Calculated properties

## an O vacancy with added S near the interface of amorphous HfO2 on amorphous In2O3, 1.0 Å into the amorphous HfO2 from interface 1
TASK results
remark: one site in one model; the same calculation in HSE06 missed its lab check
E(+4/+2) − E_V, with E_V of amorphous In2O3: 0.26 eV
E(+2/0) − E_V, with E_V of amorphous In2O3: 1.46 eV